SrAgAl2Si in Imm2 by HSE06 hybrid DFT -> calculated bandgap 0.0 eV
tetragonal BaMgAl in I4/mmm, +2% uniaxial strain parallel to [110] by r2SCAN meta-GGA -> calculated bandgap 0.0 eV
B1 ScSe, under biaxial strain of +2% in the (001) plane, other dimensions fixed by DFT (PBEsol) -> lowest zone-center optical phonon frequency (negative if imaginary) 215.1 1/cm
tetragonal LiIn2AsS2 in I-4m2 by HSE06 hybrid DFT (remark: doubtful: it includes the strain energy of another functional's geometry) -> formation energy -0.8 eV atom⁻¹
tetragonal LiAg5Sb2O8 in P-4 by DFT (PBEsol) -> density 6.604 g/cc, nearest-neighbor distance averaged over all atoms 2.016 angstrom, unit cell dimension a 5.923 angstrom, cell parameter along the c axis 6.578 angstrom, mean separation ⟨d⟩ between silver and its 4 closest neighbors 2.363 angstrom, mean separation ⟨d⟩ between lithium and its 4 closest neighbors 2.022 angstrom
tetragonal Ga3B2Bi5 in I-4m2 by vdW-DF2 -> V/N 31 Å^3/atom
trigonal HfZr2S4Se2 in P-3m1 by HSE06+D3(BJ) -> V/N 22 Å^3/atom
orthorhombic Cd2SnO4 in Pbam, biaxial ε_∥ = +1.2%, (100) plane by GW (G0W0 from r2SCAN) -> calculated lowest direct bandgap 1.658 eV
monoclinic Y2Tl2Te3S in Cm by PBE0@PBE -> calculated bandgap 2.1 eV
Y2W2S9 in P-1 by r2SCAN meta-GGA -> calculated lowest direct bandgap 0.717 eV
orthorhombic BeZnTe2 in Pmn21 by WC (remark: doubtful: it includes the strain energy of another functional's geometry) -> relative total energy (P-4m2 phase taken as zero) -6.42 meV/atom
CaTiV2O8 in I-4m2 by r2SCAN+D3(BJ) -> electron band mass 1.12 m_e
cubic WRu2Zn in Fm-3m, P = 10 GPa by r2SCAN-L -> electronic DOS in a window of about ±0.2 eV centered on the Fermi energy 0.134 states/eV per atom
orthorhombic SiSe2 in Ibam, P = 6 GPa by HSE06+D3(BJ) -> V/N 21 Å^3/atom
tetragonal In3BN2P2 in P-4m2 by LAK -> electronic DOS in a window of about ±0.2 eV centered on the Fermi energy 0.073 states/eV per atom
tetragonal BaPtZn2Si in I4mm by vdW-DF3-opt2 -> formation energy -0.5 eV atom⁻¹
trigonal Rb2LiAlF6 in P-3m1 by DFT (PBEsol) -> hole effective mass (harmonic mean over directions) 6.651 m_e, G_VRH 8.93 GPa, Hill Young's modulus E_H 23.92 GPa, elastic stiffness constant C11 49.28 GPa, elastic stiffness constant C12 17.64 GPa
monoclinic SnGe3SeTe3 in Pm, biaxial ε_∥ = -1.5%, (001) plane by r2SCAN+rVV10 (remark: without LO-TO splitting) -> highest-frequency Γ mode without LO–TO splitting 213 1/cm
CdAl2GeSbAs3 in Cm by DFT (PBEsol) -> formation energy -0.2 eV atom⁻¹
tetragonal Pb5C4Ge in I-4m2, under biaxial strain of +1% in the (001) plane, other dimensions fixed by rev-vdW-DF2 -> calculated bandgap 0.0 eV
rhombohedral Sc2SnAs in R-3m by DFT (PBEsol) -> lowest zone-center optical phonon frequency (negative if imaginary) 103.9 1/cm
Ba4PoTe3 in Pm-3m, +2.4% biaxial strain in the (001) plane by B3LYP -> calculated lowest direct bandgap 2.712 eV
Pb3SnSe4 in R-3m, -3% biaxial strain in the (0001) plane by CHGNet 0.3.0 (machine-learned potential) (remark: without LO-TO splitting) -> highest-frequency Γ mode without LO–TO splitting 111 1/cm
trigonal ZrPtSe2Te2 in P3m1 by optB88-vdW (remark: doubtful: it includes the strain energy of another functional's geometry) -> formation energy -0.7 eV atom⁻¹